Computed values

Crystal	System	Functional	Remark	Infrared intensity (per cell, field normal to the surface) [km/mol]
SiO2(101) (α-cristobalite, 4.9 single silanols/nm²)	band of the antisymmetric Si-O stretch of O bonded to two Si (one mode per cell) at the reacting site before the step O-SiMe3* + SiCl4 → O-SiCl3* + SiMe3Cl (earlier: SiMe3(NMe2) binds at O-H and loses NMe2 as HNMe2), 1.6 nm² surface cell	r2SCAN+rVV10	not checked against measurements	350